DFT results

Within DFT-LDA, PtS$_2$Se$_2$Zr in Pm (remark: doubtful: it includes the strain energy of another functional's geometry) is found to have an E$_{form}$ of -0.91 eV/atom. Within SevenNet-l3i5 (machine-learned potential), ClFLi$_2$ in P4/mmm is found to have an E$_{form}$ of -2.25 eV/atom. tetragonal perovskite BaO$_3$Pb was studied in SevenNet-l3i5+D3(BJ) (machine-learned potential), where its E$_{form}$ equals -1.80 eV/atom. Within SevenNet-l3i5 (machine-learned potential), CdHg$_2$S$_3$SnTe in I4/mmm is found to have an E$_{form}$ of -0.19 eV/atom. Li2TaNbO6 in C2 was studied in DFT-LDA (remark: doubtful: it includes the strain energy of another functional's geometry), where its E$_{form}$ equals -2.98 eV/atom. Within rSCAN, SeTe$_5$ in P2 (remark: doubtful: it includes the strain energy of another functional's geometry) is found to have an E$_{form}$ of 0.00 eV/atom. Within r2SCAN+rVV10+SOC, a sheet of ReSTe in R3m (1 layer) is found to have an E$_{form}$ of 0.04 eV/atom. quartz-type GeO$_2$ was studied in GGA-PBE, where its E$_{form}$ equals -1.57 eV/atom. When it is measured, the formation enthalpy is -132.6 kcal/mol (hexagonal). Within SCAN, AlGaNP in Pmn2$_1$ (remark: doubtful: it includes the strain energy of another functional's geometry) is found to have an E$_{form}$ of -0.53 eV/atom. As$_2$BaCu$_2$ in I4/mmm was studied in MS2 (remark: doubtful: it includes the strain energy of another functional's geometry), where its E$_{form}$ equals -0.53 eV/atom. Ba$_2$BiPZn in Ima2 was studied in GGA-PBE, where its E$_{form}$ equals -0.81 eV/atom. Within PBE+D3(BJ), Mo$_2$S$_3$Se$_3$W in Cm is found to have an E$_{form}$ of -0.82 eV/atom.